Computed values

* Al$_{0.67}$Sc$_{0.33}$N:Ga (8.33 cat%), layered hexagonal structure with the layers fixed flat, ε$_{xx}$ = ε$_{yy}$ = +2% referred to the wurtzite phase's (0001) plane, one SQS realization, Al$_{28}$Sc$_{16}$Ga$_4$N$_{48}$: HSE06 on r2SCAN+rVV10 geometries (remark: not checked against measurements) energy relative to the wurtzite film 131.0 meV per formula unit
* dication [Fe(NH$_3$)$_5$(H$_2$O)]²⁺ in water, octahedral coordination, spin multiplicity 5: B3LYP-D4/C-PCM with no outer waters shortest bond length from Fe to ammonia 2.217 Å, longest bond length from Fe to ammonia 2.229 Å, bond length from Fe to water 2.297 Å
* SiH$_2$I$_2$ on the Si-terminated (111) surface of NiSi$_2$: rev-vdW-DF2 zero-point energy change on adsorption 0.01 eV, net Bader charge on the adsorbate 0.01 e, work function change on adsorption (one adsorbate per 1.15 nm²) -0.23 eV, highest harmonic wavenumber of the adsorbate 2188 cm-1
* amorphous InGaZnO$_4$ generated with a cooling rate of 270 K/ps, O atom (bonded to 3 Ga; 2.93 Å from the defect) at an O vacancy (charge +2; the missing O was bonded to 1 Ga and 2 Zn; nearest metals Zn at 2.2 Å, Zn at 2.4 Å, Ga at 2.5 Å, Ga at 2.7 Å and Ga at 2.7 Å): LAK on r2SCAN geometries (remark: such values missed their lab check; a learned potential made the glass; includes a lasting rearrangement of the glass) quadrupole coupling C_Q of ¹⁷O 6.18 MHz
* anatase (titanium dioxide), tin on the titanium site, ground-state structure at each charge state q: r²SCAN (remark: one charge would lose its carrier to a band; not checked against measurements) transition level above valence band (+1/0) -0.03 eV, pressure coefficient of the transition level's height above the valence band (+1/0) -6 meV/GPa, pressure coefficient of the transition level's depth below the conduction band (+1/0) 2 meV/GPa
* gas-phase reaction IrBr → Ir + Br: ωB97M(2)//PBE0-D3(BJ) (remark: not checked against measurements; spin-orbit coupling is treated only roughly) bond dissociation enthalpy at 298 K 297.9 kJ/mol
* amorphous SiO$_2$ with 4.1 OH per 100 Å² of surface, reaction C4H11O2Si* + H* → C4H10 + H2O2Si* at a full inhibitor layer of butyltrihydroxysilane (bound by Si(nBu)(OH)3 + H* → SiC4H11O2* + H2O; 2.8 per nm²), 1.45 nm² periodic slab model: rev-vdW-DF2//r2SCAN+rVV10 (remark: r2SCAN+rVV10 missed its lab check on layers' densities and losses; one patch of a glass that a learned potential made; the slab has a lower form) reaction energy (to the adsorbed products) -0.87 eV, reaction energy (to the separated products) -0.50 eV, desorption energy of the gaseous product 0.37 eV
* the gas-phase dissociation Mo(CO)(CNMe) → Mo(CO) + CNMe, CNMe: methyl isocyanide: PBE0-D3(BJ)//ωB97X-D3(BJ) (remark: not checked against measurements; a ground state's spin is unsure) bond dissociation energy at 0 K 1.86 eV
* dissociation of adsorbed AlH$_3$(N(CH$_3$)$_3$) into adsorbed AlH$_3$ and adsorbed N(CH$_3$)$_3$ on Al/Ir-terminated IrAl(110): optB88-vdW//rev-vdW-DF2 (remark: the same calculation in rev-vdW-DF2 missed its lab check; it probably has a faster way to split) activation barrier from the adsorbed reactant 0.88 eV, energy of the transition state relative to the gas-phase reactant -2.61 eV
* beta-silicon nitride, bismuth on the silicon site, charge -1, atom: N with 2 Si at 1.62 Å, 1.8 Å from the defect: r2SCAN ΔSCF (remark: such values missed their lab check) core-level N 1s binding-energy shift (relative to the same site in the perfect crystal) -3.08 eV, core-level N 1s binding-energy shift (relative to the mean over N's sites in the perfect crystal) -3.39 eV, initial-state part of the N 1s shift (relative to the same site in the perfect crystal) -2.92 eV, final-state (screening) part of the N 1s shift (relative to the same site in the perfect crystal) -0.16 eV
* the gas-phase reaction B(SiH3)Cl2 → BCl2 + SiH3: r2SCAN-D4//PBE0-D3(BJ) (remark: not checked against measurements) bond dissociation enthalpy at 298 K 327.7 kJ/mol
* bare Cu2O(111), ordered monolayer of the amine C6H7N (R-NH2 → RNH2*, R = phenyl): BEEF-vdW on rev-vdW-DF2 geometries (remark: not checked against measurements; a non-stoichiometric surface may be more stable; a small difference, which magnifies errors; at one density or more, not every molecule is bonded to the surface; at one density or more, includes a rearrangement of the surface) reaction energy per added molecule (on going from 3.23 to 4.84 per nm², negative if favourable) -0.1 eV